Re on Mo's site beside O on S's site in free-standing monolayer 2H-MoS2 / r2SCAN+rVV10 / equilibrium charge state at midgap: 1 e
copper ad-atom on a single freestanding sheet of 2H-phase MoTe<sub>2</sub> / r2SCAN+rVV10 / equilibrium charge state at midgap: 1 e
Cd_Sn in free-standing monolayer 1T-SnS<sub>2</sub> / dielectric-dependent range-separated hybrid r2SCAN / equilibrium charge state at midgap: 0.00 e / maximum stable charge state: 1 e / lower limit of the stable charge-state range: -2 e
(Ru_WV_S) pair in suspended monolayer 2H-WS<sub>2</sub> / HSE06 hybrid DFT / equilibrium charge state at midgap: 0.00 e / maximum stable charge state: 1 e / lower limit of the stable charge-state range: -1 e
substitutional F on the O site in freestanding SnO monolayer / dielectric-dependent range-separated hybrid r2SCAN / equilibrium charge state at midgap: 1 e / maximum stable charge state: 1 e / lower limit of the stable charge-state range: -1 e
intralayer interstitial S_i in free-standing Janus 2H WSSe monolayer / dielectric-dependent range-separated hybrid r2SCAN (remark: a charge is only barely stable) / equilibrium charge state at midgap: 0.00 e / maximum stable charge state: 1 e / lower limit of the stable charge-state range: -1 e
substitutional As on the In site in freestanding InSe monolayer / rev-vdW-DF2 / equilibrium charge state at midgap: 0.00 e
O2 on S's site in free-standing monolayer GaS / r2SCAN+rVV10 / equilibrium charge state at midgap: 0.00 e
Pt_Se in free-standing monolayer 2H-MoSe<sub>2</sub> / r2SCAN+rVV10 / equilibrium charge state at midgap: 0.00 e
V_Se+V_Se pair on neighbouring sites spanning the layer of free-standing 1T-PtSe<sub>2</sub> monolayer / HSE06 hybrid DFT / equilibrium charge state at midgap: 0.00 e / maximum stable charge state: 1 e / lower limit of the stable charge-state range: -1 e
vanadium substitutional V_Hf in free-standing ML 1T-HfS<sub>2</sub> / r2SCAN+rVV10 / equilibrium charge state at midgap: -1 e
Pt_Se in free-standing monolayer 2H-WSe<sub>2</sub> / HSE06 hybrid DFT (remark: a charge is only barely stable) / equilibrium charge state at midgap: 0.00 e / maximum stable charge state: 0.00 e / lower limit of the stable charge-state range: -1 e
a vacancy of Se in free-standing monolayer SnSe (puckered) / HSE06 hybrid DFT / equilibrium charge state at midgap: 0.00 e / maximum stable charge state: 2 e / lower limit of the stable charge-state range: -2 e
Te_W in free-standing monolayer 2H-WTe<sub>2</sub> / dielectric-dependent range-separated hybrid r2SCAN / equilibrium charge state at midgap: 0.00 e / maximum stable charge state: 1 e / lower limit of the stable charge-state range: -2 e
Ga-substituted h-BN monolayer with an adjacent V_N, Ga on the B sublattice, free-standing / r2SCAN+rVV10 / equilibrium charge state at midgap: 0.00 e
adatom of Se on the Se face on free-standing monolayer MoSSe (Janus 2H) / rev-vdW-DF2 / equilibrium charge state at midgap: 0.00 e
an adatom of S on free-standing monolayer 1T-ZrS2 / rev-vdW-DF2 / equilibrium charge state at midgap: 0.00 e
Sn on Si's site in free-standing monolayer WSi2N4 / r2SCAN+rVV10 / equilibrium charge state at midgap: -1 e
substitutional Ga on the Se site in freestanding GaSe monolayer / rev-vdW-DF2 / equilibrium charge state at midgap: 0.00 e
Se on Pd's site in free-standing monolayer PdSe2 (pentagonal) / HSE06 hybrid DFT / equilibrium charge state at midgap: 0.00 e / sole thermodynamically stable charge: 0.00 e